| Crystal | Symmetry | System | Method | Computed band gap [eV] |
|---|---|---|---|---|
| Cs$_2$CuIrCl$_6$ | Fm$\bar{3}$m | - | TASK | 0.99 |
| La4Y3AlO12 | P-1 | -1.2% biaxial strain in the (100) plane | HSE | 5.99 |
| Nb4VRh5 | P4/mmm | - | r²SCAN | 0.00 |
| NiAgSn$_2$ | P2$_1$/m | -1.5% uniaxial strain along [010] | HSE12 | 0.00 |
| ordered Hg$_{0.2}$Mg$_{0.8}$S | I$\bar{4}$ | +4.5% uniaxial strain along [110] | GGA-PBEsol | 2.21 |
| Rh$_3$GaC | Pm$\bar{3}$m | - | HSE | 0.00 |
| Y$_2$Si$_2$O$_7$ | Fd$\bar{3}$m | - | HSE | 6.72 |
| VPt | P4/mmm | - | PBEsol+SOC | 0.00 |